Calculated properties

formula, space group, theory, θD^el [K]
PbGe₂Si₃N₈, #166, PBEsol, 762.8